Simulation summary

With r2SCAN+rVV10, we obtain for RbNaO (P63/mmc) a formation energy of -1.20 eV/atom.
Calculations on BaKGeP$_{2}$ (Fmmm, orthorhombic) with r²SCAN yield a theoretical least direct gap of 0.85 eV.
With r2SCAN, of the electrons alone, at long wavelengths, we obtain for NaLiZn2P2 (P63mc) a birefringence of 0.552 and a refractive index of 2.827.
With r²SCAN, we obtain for CuSr$_{2}$LiP$_{2}$ (Pmmn, orthorhombic) a volume of 21.4 Å³/atom.
Calculations on Ti$_{2}$ScN$_{3}$ (P$\bar{3}$m1, trigonal) with phonons alone in r2SCAN, at 300 K yield a mean free path of electrons at 300 K in r2SCAN of 4.8 nm.
Calculations on ZnTl$_{2}$GeTe$_{4}$ (I$\bar{4}$2m, tetragonal) with HSE yield a theoretical least direct gap of 0.72 eV.
With r2SCAN+rVV10, we obtain for TaBiBr$_{2}$F$_{6}$ (C2, monoclinic) a binding energy of chains of 171 meV/Å.
Calculations on PdSb$_{2}$ (Fm$\bar{3}$m, cubic) with r²SCAN yield a theoretical band gap of 0.00 eV. Experiment gives PdSb2 (Pa-3) a band gap of 0 eV (a metal, no gap).
Calculations on BaCdSbCl (P4/nmm) with r²SCAN yield a volume of 30.6 Å³/atom.
With r2SCAN+rVV10 with independent particles and r2SCAN+rVV10's gap, we obtain for HfK$_{4}$Te$_{3}$Cl$_{2}$ (Cmcm, orthorhombic) (gap: own, wavelength: 589, thickness: 500) a spread of the onset of absorption between polarisations of 0.66 eV, an absorption coefficient at 589 nm of 1.73 per μm, a limiting solar efficiency of a film 500 nm thick of 18.0 % and an electronic permittivity by independent particles of 6.75.
Calculations on SnSc$_{4}$CN$_{2}$ (P3m1, trigonal) with r²SCAN yield a volume of 14.7 Å³/atom.
With Boltzmann equation in r2SCAN, we obtain for Al$_{3}$FrO$_{5}$ (C2/c, monoclinic) (temperature: 300) a mean lattice thermal conductivity in r2SCAN at 300 K of 1.62 W/(m K), a lattice thermal conductivity in its worst direction at 300 K by the Boltzmann equation in r2SCAN of 0.96 W/(m K), a ratio of the best direction's lattice thermal conductivity to the worst's at 300 K by the Boltzmann equation in r2SCAN of 2.45, a mean width of the phonons, as a share of their frequency, at 300 K by the Boltzmann equation in r2SCAN of 2.7 % and a share of the lattice thermal conductivity that is tunnelling between modes at 300 K by the Boltzmann equation in r2SCAN of 24 %.